First-principles data

With DFT (PBEsol), we obtain for Al6PAs2Sb3 (#156) (-0.75% biaxial strain parallel to (0001)) a lowest optical phonon at the zone centre (negative if imaginary) of 33.63 cm⁻¹, a mean lattice thermal conductivity at 300 K of 17.64 W/(m K), a lattice thermal conductivity across the c axis at 300 K of 21.03 W/(m K) and a mean lattice thermal conductivity at 300 K with a single isotope of each element of 17.79 W/(m K).